PET-OMat-S (machine-learned potential) predicts that rock-salt hafnium(III) nitride ((001) biaxial strain, ε∥ = +2.4%, ε⊥ = 0) has a strain-induced change in total energy of 24.61 meV atom⁻¹ and a ⟨σ∥⟩ (tension positive) of 13.16 GPa.

rSCAN gives MgB2Br8 (space group P-3m1) (at 4 GPa) a computed bandgap of 1.79 eV.